PBE+D3(BJ) run on molybdenite (molybdenum disulfide) [P63/mmc, No. 194], arsenic on the sulfur site (As_S), 25% As doping finished: lattice parameter a = 3.108 Å, unit-cell edge length c = 12.53 Å, mean dopant–neighbour distance over the 3 closest atoms = 2.671 Å, relative change in volume per atom = 1.199 %
rigid-ion Morse (force field) run on titanium orthosilicate (TiSiO4) [Cmmm, No. 65], (100) slab, 9.4 Å thick finished: surface energy per unit area = 2.0 J/m^2
MACE-MPA-0 (machine-learned potential) run on ClHLi2 [R-3m, No. 166] finished: E_f = -1.1 eV/atom
PBEsol run on YGaO3 [R-3c] finished: average electron effective mass = 0.51 m₀
r²SCAN+rVV10 run on ScAl3O6 [R3], F substituting for O (site 1 of 2), 1 in 24 finished: total magnetic moment per cell = 1 Bohr magnetons, maximum local spin moment = 0.217 Bohr magnetons
LDA run on niobium molybdenum selenide NbMoSe4 [P-6m2, No. 187], tellurium on the selenium site (Te_Se) (next to 3 Nb), 1 in every 16 substituted finished: D(E) averaged from about 0.4 eV below to about 0.4 eV above EF = 0.406 states/eV per atom
PBE run on orthorhombic zinc silicon nitride(100), 13.2 Å thick finished: surface energy per unit area = 1.8 J/m^2
PBE0@PBE run on BrCl2K3(001) [Immm, No. 71], 6.9 Å thick finished: IP = 6.9 eV